First-principles data

| Compound | System | Functional | Remark | Result |
|---|---|---|---|---|
| Ge(100)-(2×1) fully covered by OH–Ge–Ge–H dimers, all oriented the same way within the row | etch step (*Ge)2(*GeH)Ge(OH) + H2O(g) + H2O(g) → (*Ge)(*GeH)Ge(OH)2 + *GeH + H2O(g) (H2O breaking the Ge-Ge back bond, with a second H2O as the proton's relay), at the Ge that starts bonded to O at 1.80, Ge at 2.44, Ge at 2.45 and Ge at 2.52 Å, whose 2.45 Å bond breaks, 1.28 nm² cell | transition-state theory on RPBE//r²SCAN+rVV10 | r2SCAN+rVV10 missed its lab check on barriers | log10 of the elementary-step rate constant in s⁻¹ from the adsorbed state at T = 25 °C -20.6; log10 of the elementary-step rate constant in s⁻¹ from the adsorbed state at T = 250 °C -6.8; log10 of the elementary-step rate constant in s⁻¹ from the adsorbed state at T = 600 °C 0.5 |
| 2×1-reconstructed silicon (100) surface with each dimer capped by one OH and one H, every OH at the same end along the row | reaction O-H* + O-AlMe(OiPr)* → (O)2Al(OiPr)* + CH4 (later ligand exchange; following O-H* + AlMe2(OiPr) → O-AlMe(OiPr)* + CH4; the grafted Al is bonded to one O and one OH of the surface), 1.18 nm² cell | transition-state theory on HSE06-D3(BJ)//r²SCAN+rVV10 with a ωB97M-V cluster correction | r2SCAN+rVV10 missed its lab check on barriers | log10 of the first-order rate constant for barrier crossing in 1/s at 100 °C 0.9; log10 of the first-order rate constant for barrier crossing in 1/s at 200 °C 3.4; log10 of the first-order rate constant for barrier crossing in 1/s at 300 °C 5.0; log10 of the first-order rate constant for barrier crossing in 1/s at 400 °C 6.2 |
| β-Si3N4(0001) with NH2 at 6.0 × 10¹⁴ cm⁻² and NH at 6.0 × 10¹⁴ cm⁻² | reaction Ta-N-H* + AlMe3 → Ta-N-AlMe2* + CH4 (next cycle's ligand exchange; following N-H* + TaCl5 → N-TaCl4* + HCl and then N-TaCl4* + NH3 → N-TaCl3(NH2)* + HCl and then N-TaCl3(NH2)* + NH3 → N-TaCl2(NH2)2* + HCl and then N-TaCl2(NH2)2* + NH3 → N-TaCl(NH2)3* + HCl and then N-TaCl(NH2)3* + NH3 → N-Ta(NH2)4* + HCl; the grafted Ta is bonded to one NH of the surface), 1.50 nm² cell | transition-state theory on RPBE//r²SCAN+rVV10 | r2SCAN+rVV10 missed its lab check on barriers; this method's largest rise lies between other states | log10 k (s⁻¹) from an intermediate, T = 100 °C 1.6; log10 k (s⁻¹) from an intermediate, T = 200 °C 4.0; log10 k (s⁻¹) from an intermediate, T = 300 °C 5.6; log10 k (s⁻¹) from an intermediate, T = 400 °C 6.8 |
| OH-terminated α-cristobalite SiO2(101) with 4.9 OH nm⁻² as single silanols | reaction O-GaMe2* + MeNH2 → O-GaMe(NHMe)* + CH4 (co-reactant's ligand exchange; following O-H* + GaMe3 → O-GaMe2* + CH4; the grafted Ga is bonded to one O and one OH of the surface), 1.63 nm² cell | transition-state theory on HSE06-D3(BJ)//r²SCAN+rVV10 with a CCSD(T) cluster correction | r2SCAN+rVV10 missed its lab check on barriers | log10 surface reaction rate constant (s⁻¹, from the adsorbed state, 100 °C) -7.0; log10 surface reaction rate constant (s⁻¹, from the adsorbed state, 200 °C) -3.0; log10 surface reaction rate constant (s⁻¹, from the adsorbed state, 300 °C) -0.3; log10 surface reaction rate constant (s⁻¹, from the adsorbed state, 400 °C) 1.5 |
| hydroxylated α-Al2O3(0001), with 15.3 bridging OH per nm² | reaction O-H* + TiCp(NMe2)3 → O-Ti(C5H5)(NMe2)2* + HNMe2 (first ligand exchange), 1.37 nm² cell | transition-state theory on rev-vdW-DF2//r²SCAN+rVV10 | r2SCAN+rVV10 missed its lab check on barriers; a lower path may exist | log10 surface reaction rate constant (s⁻¹, from the adsorbed state, 100 °C) -5.8; log10 surface reaction rate constant (s⁻¹, from the adsorbed state, 200 °C) -1.9; log10 surface reaction rate constant (s⁻¹, from the adsorbed state, 300 °C) 0.6; log10 surface reaction rate constant (s⁻¹, from the adsorbed state, 400 °C) 2.4 |
| Ta(110) with 4.9 Cl per nm² on its terrace | etch step *TaO + *Cl → TaOCl(g) (the Ta is an adatom, and takes Cl from the terrace), 1.23 nm² cell | transition-state theory on rev-vdW-DF2//r²SCAN+rVV10 | not checked against measurements; a higher saddle may lie on the way; its electronic state is in doubt; other bonds change too; the products lie above the transition state | base-10 logarithm of the rate constant over the barrier, in s⁻¹, at 25 °C 6.9; base-10 logarithm of the rate constant over the barrier, in s⁻¹, at 250 °C 9.3; base-10 logarithm of the rate constant over the barrier, in s⁻¹, at 600 °C 10.5 |